Computed values

Hf0.5Zr0.5O2 (Pca2₁), single-domain (101) epitaxial film at -3% in-plane biaxial strain, single Hf16Zr16O64 SQS, 1 ∥ long axis, 3 ∥ polarization defined relative to the fluorite phase by r²SCAN+rVV10 (remark: not checked against measurements) => d33,f along the film normal -6.91 pm/V